Computed values

Si2ON2 (No. 36), point defect Be_Si by HSE06 (remark: this charge state isn't settled) => distance from the Be atom to its nearest neighbour, O (charge -2) 1.59 Å, displacement of the Be atom from the lattice site (charge -2) 0.02 Å
normal spinel MgAl2O4, point defect Be_Al by r2SCAN => distance from the Be atom to its nearest neighbour, O (charge 0) 1.64 Å, displacement of the Be atom from the lattice site (charge 0) 0.34 Å